Q: What does HSE06-D3(BJ)//r2SCAN+rVV10 give for the reaction Hf(acnac)3* + F* → Hf vacancy + HfF(acnac)3(g) (acnac = 4-iminopent-2-en-2-olate) at a top Hf atom (originally bonded to 6 F; already out on the surface, 6.3 Å from its lattice site) on fluorinated m-HfO2(-111) with 18.3 F/nm² (in a rebuilt form of the surface, 1.31 nm² cell) (remark: not checked against measurements; crowded by its periodic images; includes a rearrangement of the surface; the surface has many rebuilt forms, and lower ones may exist; the surface is metastable, as it has a lower form)?
A: The E_des of the etch product is 4.02 eV.

Q: What does ωB97M-V//r2SCAN+rVV10 give for the reaction ZrI2* + 2 F* → ZrF2I2(g) at the added Zr atom (originally bonded to 6 F) on β-ZrF4(100) with one added ZrF4 unit (1.54 nm² cell) (remark: not checked against measurements)?
A: The E_des of the etch product is 1.94 eV.